According to r²SCAN, the D022 Al3Ti(112) / 7 atomic planes of N-terminated rock-salt TiN(111) / D022 Al3Ti(112) junction (written from the bottom layer up, lattice-matched with 3:10:3 surface cells, strains up to 2.9%, close-packed rows misoriented by 28° at the lower interface and 28° at the upper, upper lead in the same crystal orientation as the lower) (remark: an idealized interface; a lower structure may exist) has an interlayer spacing at the TiN/top Al₃Ti interface of 1.03 angstrom, a closest N-Al approach between the TiN and the upper Al₃Ti of 1.93 angstrom, a closest N-Ti approach between the TiN and the upper Al₃Ti of 1.98 angstrom, a closest Ti-Al approach between the TiN and the upper Al₃Ti of 2.84 angstrom and a shortest Ti-Ti distance (between the TiN and the upper Al3Ti) of 2.88 Å.